First-principles data

Calculations on TaCo2B2 in I4/mmm with r2SCAN yield a lowest Γ-point phonon frequency excluding acoustic modes (imaginary reported as negative) of 156.7 cm-1.
With HSE06, we obtain for SrMn₂Sn₂ in I4/mmm a near-Fermi-level density of states (DOS, window half-width ≈ 0.2 eV) of 0.165 states/eV per atom and a maximum local spin moment of 4.490 μB.
Calculations on InGa₂PAs₂ in Cm with PBEsol yield a calculated E_gap of 0.33 eV.
Calculations on Au2CrO2 in P-3m1 (+1% biaxial strain in the (0001) plane, other dimensions held) with PBEsol yield a lowest Γ-point phonon frequency excluding acoustic modes (imaginary reported as negative) of 25.82 cm-1.
Calculations on CaSc₂Se₄ in I422 with r2SCAN yield a hole effective mass (harmonic mean over directions) of 0.896 m0.
Calculations on NaLiCa₂SbP in Pm with PBEsol yield an electron effective mass of 0.38 m0.
With revTPSS, we obtain for Te₂SeSO₈ in Cm (biaxially strained by +1% in the (010) plane) a calculated E_gap of 3.11 eV.
With HSE06, we obtain for Pb₂Cl₅F in I4mm an electron effective mass of 0.38 m0.